{"formula": "TiCaLi2O4", "sg": "I-42m", "xc": "r2SCAN meta-GGA", "remark": "without LO-TO splitting", "ω_max(Γ) [cm-1]": 719}